formula	symmetry	method	remark	result
cubic Os2TiGe	Fm-3m	the study of doping limits (r2SCAN, against HSE06's band edges)	-	p-type dopability limit above the valence band edge -1.23 eV; n-type Fermi-level pinning position below the conduction band edge 0.65 eV
Sc12AlSe16	P-4m2	DFT-r2SCAN	-	magnetic moment per atom 0.0 μB per atom
rhombohedral ThW6S8 (21-31) surface	R-3	DFT-r2SCAN	perhaps lowered by a distortion	surface energy γ 1.0 J/m2
monoclinic La6Zn4O13	Cm	r2SCANh	-	computed smallest direct band-gap energy Eg,dir 2.77 eV; density 6.65 g/cc; E_compound − E_competing phases 104 meV per atom
orthorhombic Rb2ZnBe2Te4	Ibam	DFT-HSE06	-	computed VBM–CBM gap 2.8 eV
La2Cu2Te3Se	P21	r2SCAN+rVV10	-	magnetic moment per atom 0.0 μB per atom
monoclinic Nb6O (111) surface	C2/m	DFT-r2SCAN	-	work function φ 3.5 eV
monoclinic InHf2ZrS6	Cm	r2SCAN+rVV10	-	average volume per atom 23 Å^3/atom